Computed values

| Compound | Space group | Case | Functional | Remark | Mobility of electrons in the photodiode [cm²/(V s)] | Mobility of holes in the photodiode [cm²/(V s)] |
|---|---|---|---|---|---|---|
| YAlO3 | Pnma | - | AMSET (on r2SCAN's bands) | - | 13.9 | 7.8 |
| SrSCl | Immm, orthorhombic | wavelength: 355, thickness: 2000, diameter: 50, bias: 3, gap: HSE06, bands: semilocal, electron mobility: 2.5, hole mobility: 2.5, permittivity: 9 | a device simulation on DFT inputs | with an input set by hand | 2.5 | 2.5 |